GeV4Te8 in F-43m; r2SCAN; total magnetic moment per atom 0.58 μB/atom
BaCu3Al2 in #65; r2SCAN; total magnetic moment per atom 0.00 μB/atom